First-principles data

Crystal & System & Theory & Al-I bond length in the transition state (breaking bond) [Å] & Imaginary frequency of the transition state (magnitude, rigid slab) [cm-1] & Transition-state net Bader charge of the adsorbate [e] & Zero-point energy correction to the forward activation energy [eV] \\
\hline
*Al(Me-amd)I → *Al(Me-amd) + *I on Al3Sc(111) (Al/Sc termination) & Me-amd: N,N'-dimethylacetamidinate & rev-vdW-DF2 & 3.25 & 59 & -0.41 & -0.01 \\
the reaction Al(CH3)2I* → Al(CH3)2* + I* on Al-terminated Al3Ta(110) & - & rev-vdW-DF2 & 3.44 & 26 & -0.97 & 0.00 \\